At the HSE06 on r2SCAN geometries level, an O atom (bonded to 3 In and 1 Zn; 3.46 Å from the defect) at an O vacancy (charge +2; the missing O was bonded to 2 In and 2 Zn; nearest metals Zn at 2.3 Å, Zn at 2.3 Å, In at 2.7 Å, In at 3.0 Å and Zn at 3.0 Å) in amorphous In-Zn oxide (In:Zn = 1:2) (remark: such values missed their lab check; a learned potential made the glass) shows a ¹⁷O quadrupolar coupling constant C_Q of 1.75 MHz.
According to HSE06 on r2SCAN geometries, an O atom (bonded to 1 Ga and 3 Zn; 2.98 Å from the defect) at an O vacancy (charge 0; the missing O was bonded to 1 Ga and 3 Zn; nearest metals Ga at 1.4 Å, Zn at 1.7 Å, Zn at 1.7 Å, Zn at 2.3 Å and Zn at 3.3 Å) in amorphous In-Ga-Zn oxide (In:Ga:Zn = 1:1:2) (remark: such values missed their lab check; a learned potential made the glass) has a ¹⁷O quadrupolar coupling constant C_Q of -2.59 MHz.
At the DFT-r2SCAN level, an O atom (bonded to 3 In and 1 Zn at 1.91 to 2.26 Å) in In-Zn-O in the amorphous phase (In:Zn at. ratio 5:1) (pristine, quenched model 6) (remark: such values missed their lab check; a learned potential made the glass) shows a ¹⁷O quadrupolar coupling constant C_Q of -1.83 MHz and a η (EFG) of 0.39.
At the DFT-r2SCAN level, an O atom (bonded to 1 Ga and 2 Zn; 2.82 Å from the defect) at an O vacancy (charge +2; the missing O was bonded to 2 Ga and 1 Zn; nearest metals Ga at 2.0 Å, Zn at 2.5 Å, Zn at 3.1 Å, Ga at 3.2 Å and Zn at 3.4 Å) in amorphous In-Ga-Zn oxide (In:Ga:Zn = 1:3:6) (remark: such values missed their lab check; a learned potential made the glass; includes a lasting rearrangement of the glass) shows a ¹⁷O quadrupolar coupling constant C_Q of 5.28 MHz and a η (EFG) of 0.51.
At the HSE06 on r2SCAN geometries level, an O atom (bonded to 1 In, 1 Ga and 2 Zn at 1.87 to 2.21 Å) in amorphous In-Ga-Zn oxide (In:Ga:Zn = 2:1:3) (defect-free, quenched sample 4) (remark: such values missed their lab check; a learned potential made the glass) shows a ¹⁷O quadrupolar coupling constant C_Q of -2.37 MHz.
According to LAK on r2SCAN geometries, an O atom (neighbours In at 2.10 Å (which has 5 O), In at 2.13 Å (6 O), In at 2.14 Å (5 O); 2.3 Å from the defect) at interstitial H (charge -1; as H on metal; nearest metals Ga at 1.6 Å, In at 2.3 Å, In at 3.0 Å, Ga at 3.4 Å and In at 3.5 Å) in In-Ga-O in the amorphous phase (In:Ga at. ratio 3:1) (remark: such values missed their lab check; a learned potential made the glass; usually not the lowest form at this charge; includes a lasting rearrangement of the glass) has a ¹⁷O quadrupolar coupling constant C_Q of 3.87 MHz and a η (EFG) of 0.35.
At the HSE06 on r2SCAN geometries level, an O atom (neighbours Ga at 1.78 Å (which has 4 O), Zn at 1.91 Å (5 O), Zn at 1.93 Å (3 O); 2.75 Å from the defect) at an O vacancy holding one H (charge -1; as H on metal; the missing O was bonded to 2 Ga and 1 Zn; nearest metals Ga at 1.5 Å, Ga at 1.7 Å, Zn at 2.3 Å, Ga at 3.2 Å and Ga at 3.3 Å) in amorphous oxide with a metal composition of In:Ga:Zn = 1:3:2 (remark: such values missed their lab check; a learned potential made the glass; metals trap two of the electrons, and in HSE06 such forms are almost never as stable as charge +1) shows a ¹⁷O quadrupolar coupling constant C_Q of 4.47 MHz and a η (EFG) of 0.38.
According to DFT-r2SCAN, an O atom (bonded to 4 In; 2.99 Å from the defect) at interstitial H (charge +1; as a hydroxyl; nearest metals Ga at 2.6 Å, In at 2.6 Å, In at 2.8 Å, In at 3.0 Å and In at 3.3 Å) in amorphous In-Ga-Zn oxide (In:Ga:Zn = 4:1:1) (remark: such values missed their lab check; a learned potential made the glass; the structure isn't a minimum in HSE06; includes a lasting rearrangement of the glass) has a ¹⁷O quadrupolar coupling constant C_Q of 2.78 MHz and a η (EFG) of 0.72.